Calculated properties

CsLiMoO₄ (lithium cesium molybdate) (I4̄, tetragonal) was studied in G₀W₀@r2SCAN (with r2SCAN's spin-orbit coupling added), where its calculated least direct gap by G0W0 with spin-orbit coupling equals 7.39 eV and its calculated excess of the least direct gap over the band gap by G0W0 with spin-orbit coupling equals 0.00 eV.